Simulation summary

Task: estimate the r2SCAN+rVV10 result for sodium mercury arsenide (NaHgAs) in Fddd.
Answer: bulk modulus K 29 GPa

Task: estimate the r2SCAN result for rhenium technetium oxide (Re$_{2}$TcO$_{6}$) in P$\bar{3}$1m.
Answer: bulk modulus K 281 GPa